{"formula": "monoclinic Hg₂Ge₂Sb₃As", "sg": "C2, monoclinic", "xc": "DFT-PBEsol", "average DOS within approximately ±0.2 eV of the Fermi level [states/eV per atom]": 0.074}
{"formula": "CrB-type vanadium monoboride", "case": "+2.4% biaxial strain in the (100) plane, other dimensions held", "xc": "optB88-vdW", "average DOS within approximately ±0.2 eV of the Fermi level [states/eV per atom]": 0.344, "average band velocity magnitude at EF [10⁵ m/s]": 3.705, "energy difference ΔE with respect to the unstrained lattice [meV per atom]": 21.40, "average in-plane normal stress (+ tensile, − compressive) [GPa]": 14.77}
{"formula": "orthorhombic Hf₄CN₃", "sg": "Pmmm, orthorhombic", "xc": "r2SCAN+SOC", "average DOS within approximately ±0.2 eV of the Fermi level [states/eV per atom]": 0.277}
{"formula": "tetragonal TaVSi₂As₂", "sg": "P4mm, tetragonal", "xc": "DFT-PBEsol", "average DOS within approximately ±0.2 eV of the Fermi level [states/eV per atom]": 0.264, "VRH shear modulus G [GPa]": 111.5, "isotropic Young's modulus in the Voigt–Reuss–Hill (VRH) scheme [GPa]": 273.5, "elastic stiffness coefficient c11 [GPa]": 303.0, "elastic stiffness coefficient c12 [GPa]": 109.0, "elastic stiffness coefficient c13 [GPa]": 83.59}
{"formula": "tetragonal NbRu₂Pt", "sg": "P4/mmm, tetragonal", "xc": "LAK", "average DOS within approximately ±0.2 eV of the Fermi level [states/eV per atom]": 0.713, "average band velocity magnitude at EF [10⁵ m/s]": 4.848}
{"formula": "TiRh2Al3", "sg": "P4/mmm", "case": "+1.5% biaxial strain in the (001) plane", "xc": "HISS", "average DOS within approximately ±0.2 eV of the Fermi level [states/eV per atom]": 0.260, "energy difference ΔE with respect to the unstrained lattice [meV per atom]": 5.873, "average in-plane normal stress (+ tensile, − compressive) [GPa]": 3.825}
{"formula": "BaZn3Si", "sg": "R3m", "case": "on the lattice of BaAu3Si", "xc": "PBEsol+SOC", "remark": "doubtful", "average DOS within approximately ±0.2 eV of the Fermi level [states/eV per atom]": 0.573}
{"formula": "hexagonal Hf₂InN", "sg": "P6₃/mmc, hexagonal", "xc": "DFT (r2SCAN)", "average DOS within approximately ±0.2 eV of the Fermi level [states/eV per atom]": 0.344}
{"formula": "AgZr6Al", "sg": "P4/mmm", "xc": "hybrid DFT (HSE06)", "average DOS within approximately ±0.2 eV of the Fermi level [states/eV per atom]": 0.848, "VRH shear modulus G [GPa]": 43.34, "isotropic Young's modulus in the Voigt–Reuss–Hill (VRH) scheme [GPa]": 113.8, "elastic stiffness coefficient c11 [GPa]": 150.6, "elastic stiffness coefficient c12 [GPa]": 73.05, "elastic stiffness coefficient c13 [GPa]": 78.81}
{"formula": "tetragonal SrIn₄", "sg": "I4/mmm, tetragonal", "case": "on the lattice of KIn4", "xc": "DFT (r2SCAN)", "average DOS within approximately ±0.2 eV of the Fermi level [states/eV per atom]": 0.265, "intraband plasma frequency ωp (isotropic average) [eV]": 4.425, "basal-plane Drude plasma energy ħω_p [eV]": 5.050, "bare c-axis plasma frequency ωp,c [eV]": 2.785, "direction-averaged resistivity scaling figure of merit (ρ0λ) [10⁻¹⁶ Ω m²]": 24.72, "ρλ figure of merit for basal-plane transport [10⁻¹⁶ Ω m²]": 19.58}
{"formula": "monoclinic CaAuInGa", "sg": "C2/m, monoclinic", "xc": "DFT (r2SCAN)", "average DOS within approximately ±0.2 eV of the Fermi level [states/eV per atom]": 0.293}
{"formula": "LaCoAs", "sg": "I41md", "xc": "AM05+SOC", "average DOS within approximately ±0.2 eV of the Fermi level [states/eV per atom]": 1.025, "maximum local spin moment [μ_B]": 0.300, "largest absolute orbital contribution to an atom's magnetic moment [μ_B]": 0.033}
{"formula": "BaCa3Zn2", "sg": "P4mm", "xc": "PBEsol+U", "average DOS within approximately ±0.2 eV of the Fermi level [states/eV per atom]": 0.848}
{"formula": "Ti2CuB2", "sg": "Cmmm", "xc": "DFT-PBEsol", "average DOS within approximately ±0.2 eV of the Fermi level [states/eV per atom]": 0.405, "VRH shear modulus G [GPa]": 150.9, "isotropic Young's modulus in the Voigt–Reuss–Hill (VRH) scheme [GPa]": 361.6, "intraband plasma frequency ωp (isotropic average) [eV]": 3.849, "direction-averaged resistivity scaling figure of merit (ρ0λ) [10⁻¹⁶ Ω m²]": 13.82, "Voigt-Reuss-Hill Poisson ratio ν_VRH": 0.198}
{"formula": "WNbGe2", "sg": "P-6m2", "xc": "DFT (LDA)", "average DOS within approximately ±0.2 eV of the Fermi level [states/eV per atom]": 0.531, "average band velocity magnitude at EF [10⁵ m/s]": 4.178}
{"formula": "FeSi-type rhenium monosilicide", "xc": "HSEsol", "average DOS within approximately ±0.2 eV of the Fermi level [states/eV per atom]": 0.455}
{"formula": "trigonal CoPd₂Si₆", "sg": "P-3m1, trigonal", "xc": "DFT (r2SCAN)", "average DOS within approximately ±0.2 eV of the Fermi level [states/eV per atom]": 0.172}
{"formula": "hexagonal YPd₂Al₃", "sg": "P6/mmm, hexagonal", "xc": "DFT (LDA)", "average DOS within approximately ±0.2 eV of the Fermi level [states/eV per atom]": 0.394}
{"formula": "LaAlSn", "sg": "P-6m2", "xc": "DFT (r2SCAN)", "average DOS within approximately ±0.2 eV of the Fermi level [states/eV per atom]": 0.220}
{"formula": "monoclinic Gd₂La₂ON₃", "sg": "Pm, monoclinic", "xc": "hybrid DFT (HSE06)", "average DOS within approximately ±0.2 eV of the Fermi level [states/eV per atom]": 0.162, "spin polarisation near the Fermi level [%]": 8.19, "maximum local spin moment [μ_B]": 7.004}
{"formula": "orthorhombic V₅Pt", "sg": "Cmmm, orthorhombic", "xc": "hybrid DFT (HSE06)", "average DOS within approximately ±0.2 eV of the Fermi level [states/eV per atom]": 0.557}
{"formula": "rhombohedral Ta₂PtCu₃", "sg": "R-3m, rhombohedral", "xc": "DFT (r2SCAN)", "average DOS within approximately ±0.2 eV of the Fermi level [states/eV per atom]": 0.968}
{"formula": "Ta2TiWC2", "sg": "P3m1", "xc": "hybrid DFT (HSE06)", "average DOS within approximately ±0.2 eV of the Fermi level [states/eV per atom]": 0.170}
{"formula": "NaCu4P3", "sg": "R-3m", "xc": "hybrid DFT (HSE06)", "average DOS within approximately ±0.2 eV of the Fermi level [states/eV per atom]": 0.342}